DFT results

* Y4SbP2Se (P2/m), constrained to the Y4AsP2Se lattice: hybrid DFT (HSE06) calculated band gap 0.00 eV